At the AM05 level, Cu1 Nb6 P2 (No. 189) shows a formation energy of -0.48 eV per atom. At the DFT-PBEsol level, Pd7Te (Fm-3m) shows a formation energy of -0.14 eV per atom. At the SevenNet-l3i5 (machine-learned potential) level, As1 Ga1 In3 Sb3 (No. 160) shows a formation energy of -0.14 eV per atom. According to WC, La3 Sn2 Zn2 (No. 71) (remark: doubtful: it includes the strain energy of another functional's geometry) has a formation energy of -0.58 eV per atom. According to MACE-MPA-0 (machine-learned potential), SnO2 (Pnma) has a formation energy of -1.69 eV per atom. In the lab, SnO2 (cassiterite, P42/mnm) shows a formation enthalpy of -580.8 kJ/mol, or -2.007 eV/atom (298 K). According to rVV10, Mo3Se3STe2 (Cm) has a formation energy of -0.50 eV per atom. At the SCAN+rVV10 level, Ge3 Sc4 (No. 220) (remark: doubtful: it includes the strain energy of another functional's geometry) shows a formation energy of -0.93 eV per atom. According to DFT-PBEsol, Ag6 La5 Sr1 (No. 65) has a formation energy of -0.22 eV per atom. At the SevenNet-0 (machine-learned potential) level, Ba1 Cu1 F1 S1 (No. 129) shows a formation energy of -2.05 eV per atom. According to DFT-PBEsol, Nb2 Si10 Ta1 W2 (No. 69) has a formation energy of -0.51 eV per atom. At the DFT-r2SCAN level, Cu1 Hf1 In1 Pd1 (No. 216) shows a formation energy of -0.48 eV per atom. According to r2SCAN+rVV10, WCo2Pt (I-4m2) (remark: doubtful: it includes the strain energy of another functional's geometry) has a formation energy of -0.07 eV per atom. According to DFT-PBEsol, SrSn2Te3 (Pmc21) has a formation energy of -0.70 eV per atom. At the DFT-r2SCAN level, Ni4 Pt8 Ta3 V1 (No. 23) shows a formation energy of -0.58 eV per atom. According to DFT-PBEsol, Ag3 Au4 (No. 71) has a formation energy of -0.06 eV per atom. According to DFT-r2SCAN, Cs2 Ge1 Pb1 Sb2 (No. 8) has a formation energy of -0.37 eV per atom. At the rev-vdW-DF2 level, LiCdI3 (C2/m) shows a formation energy of -1.08 eV per atom. At the DFT-r2SCAN level, SrCaPI (R3m) shows a formation energy of -1.71 eV per atom. According to MACE-MPA-0 (machine-learned potential), B8 Fe5 W3 (No. 5) has a formation energy of -0.29 eV per atom. At the DFT-PBEsol level, In4 La5 Sr1 (No. 123) shows a formation energy of -0.38 eV per atom. According to DFT-HSE06, C1 Cr1 Ti1 (No. 160) (remark: doubtful: it includes the strain energy of another functional's geometry) has a formation energy of -0.02 eV per atom. At the PET-OMat-S (machine-learned potential) level, Hg1 Mg1 S4 Se4 Zn6 (No. 42) shows a formation energy of -0.74 eV per atom. According to PET-OMat-S (machine-learned potential), K2Na2ZnCd3Bi2Sb2 (Cm) has a formation energy of -0.29 eV per atom. According to DFT-PBEsol, Co4 Fe1 Ni6 Pt1 (No. 71) has a formation energy of -0.02 eV per atom. According to MACE-MPA-0 (machine-learned potential), Hg2 Se2 Te1 Zn1 (No. 1) has a formation energy of -0.33 eV per atom. At the PET-OMat-S (machine-learned potential) level, In1 Ir4 Sc8 Zn1 (No. 12) shows a formation energy of -0.73 eV per atom. According to WC, Hf1 In2 Ti1 Zr8 (No. 12) (remark: doubtful: it includes the strain energy of another functional's geometry) has a formation energy of -0.13 eV per atom. At the rVV10 level, NbW3S8 (Pm) shows a formation energy of -0.97 eV per atom. At the SevenNet-0 (machine-learned potential) level, Cu3Ag6Pd3Sn4 (Cm) shows a formation energy of -0.14 eV per atom. According to DFT-r2SCAN, Al1 Ga3 La4 O12 (No. 2) has a formation energy of -3.13 eV per atom. According to r2SCAN+rVV10, a nanosheet of Ac1 O1 Sb1 Se2 (No. 129) (number of layers: 1) has a formation energy of -1.80 eV per atom. According to PET-OMat-S+D3(BJ) (machine-learned potential), ordered Ga2Te2.5Se0.5 (No. 1) has a formation energy of -0.32 eV per atom.